{"formula": "a-InGaZnO4 model prepared by cooling at 270 K/ps", "case": "O atom (bonded to 2 In and 1 Ga; 3.90 Å from the defect) at an O vacancy (charge +2; the missing O was bonded to 2 In and 2 Zn; nearest metals In at 2.4 Å, Zn at 2.4 Å, In at 2.4 Å, Zn at 2.5 Å and Zn at 3.2 Å)", "xc": "DFT-r2SCAN", "remark": "such values missed their lab check; a learned potential made the glass", "¹⁷O QCC (C_Q) [MHz]": 5.53, "asymmetry parameter of the nuclear quadrupole interaction": 0.40}
{"formula": "bare Ru(0001) slab", "case": "reaction [C5H6O2]H* + TiCl4 → [C5H6O2]TiCl3* + HCl at a full inhibitor layer of acetylacetone (enol) (bound by Hacac → C5H7O2* + ½ H2; 2.5 per nm²), slab cell with a surface area of 1.57 nm²", "xc": "optB88-vdW//r2SCAN+rVV10", "remark": "not checked against measurements; the top may be a constrained point on the way into the layer", "ΔE‡ relative to the separated reactants [eV]": -0.65}
{"formula": "electron-impact cracking of GeF2(OH) gas to GeF(OH)⁺ + F + 2e⁻", "xc": "PBE0-D3(BJ)//ωB97X-D3(BJ)", "remark": "not checked against measurements", "thermodynamic threshold energy at 0 K [eV]": 13.40}
{"formula": "the gas-phase protolysis SnCl2 + HCOOH → Sn(HCOO)Cl + HCl", "xc": "CCSD(T)//ωB97X-D3(BJ)", "remark": "the same calculation in ωB97M-V missed its lab check on activation energies; its basis overbinds saddles with such heavy atoms, so the barrier is probably too low", "Δ‡H at 298 K (singlet PES, referenced to separated reactants) [kJ/mol]": -0.8}